DFT results

ZrTaIr2Si2 (space group Pmn21), (100) surface, 7.8 Å film
functional: PBE
work function: 4.53 eV

TaVC2(110) surface (space group P4/mmm), 4.4 Å slab
functional: r2SCAN
work function: 3.49 eV

Al2Ti, film with its surfaces parallel to the (001) planes, about 12 Å thick, with platinum in place of the outermost aluminum
functional: PBE
work function: 3.91 eV

Al3ZnNi3Fe(110) surface (space group P4mm), 8.3 Å slab
functional: PBE
work function: 4.72 eV

SnSe2, neutral Se vacancy in a sheet, supercell size: 36 atoms
functional: PBE
work function: 4.93 eV

VWS4 (space group C2/m), free-standing 2D crystal, 2L
functional: r2SCAN+D3(BJ)-ATM
work function: 6.02 eV

WTaO4(010) surface (space group Cmmm), 14.2 Å slab
functional: LDA
work function: 5.32 eV

NiIrGe2(010) surface (space group P2_1/m), 7.2 Å slab
functional: PBE
work function: 4.66 eV

IrRh2 (space group P-3m1), (11-20) surface, 5.4 Å film
functional: PBE
work function: 4.85 eV

PbCoMn(11-20) surface (space group P6_3/mmc), 6.7 Å slab
functional: PBE
work function: 4.23 eV

SnHf2S3Se3, P dopant on a Se site (site 3 of 3) in a sheet, 1 in every 9 substituted
functional: SCAN
work function: 6.20 eV

alpha-MoSi2(001) surface, 3.9 Å slab
functional: LDA
work function: 4.51 eV
measured: MoSi2 (I4/mmm): work function 4.73 eV